Calculated properties

formula; space group; system; theory; result
LiVF3; R3c; Ti replacing vanadium, 12.5% Ti doping; DFT-PBEsol; "lattice constant a 5.154 Å; lattice parameter c 14.05 Å; avg. dopant–NN distance (6 neighbors) 2.087 Å; change in cell volume per atom 0.608 %"
Cu2ZrP2; P-3m1; -; DFT-PBEsol; "lattice constant a 3.771 Å; lattice parameter c 6.081 Å; mass density 6.213 g cm⁻³; average nearest-neighbour interatomic distance 2.349 Å; smallest interatomic separation 2.270 Å"
YB2C2; P4/mbm; Sc replacing Y, 1 of 8 replaced; DFT-PBE; "lattice constant a 5.343 Å; lattice parameter c 3.542 Å; avg. dopant–NN distance (16 neighbors) 2.675 Å; change in cell volume per atom -1.191 %"
In2GaSb3; P3m1; -; DFT-PBEsol; "lattice constant a 4.518 Å; lattice parameter c 11.08 Å"